Cu3Sn2Si3P6 (I-43m), (110) surface
functional: GGA-PBEsol
WF: 4.77 eV

ScNi2B2C (I4/mmm), (213) surface, no spin
functional: r²SCAN
WF: 4.12 eV

trigonal AsSn₂ (P3̄m1), (022̄1)-oriented surface
functional: r2SCAN+rVV10
WF: 4.22 eV

monoclinic S₂Zr₉ (P2₁/c), (101̄)-oriented surface
functional: GGA-PBEsol
WF: 3.47 eV

monoclinic KSc₄Te₈Tl (C2/m), (001)-oriented surface
functional: GGA-PBEsol
WF: 3.58 eV

Li3InSn2 (Cmcm), (110) surface
functional: r2SCAN+rVV10
WF: 3.57 eV

Nb2GaC MAX phase (P63/mmc), (10-10) surface
functional: r²SCAN
WF: 4.07 eV

Ca3N2 (R-3c), (0001) surface
functional: r²SCAN
WF: 2.56 eV

Ta2VRe2 (P4/mmm), (110) surface
functional: r²SCAN
WF: 4.76 eV

cubic ErNbRu₂ (Fm3̄m), (311)-oriented surface
functional: r²SCAN
WF: 3.34 eV

Ti3Sb (Pm-3n), (221) surface
functional: r²SCAN
WF: 3.71 eV

tetragonal Cu₂KTe₂ (I4/mmm), (103)-oriented surface
functional: r²SCAN
WF: 4.47 eV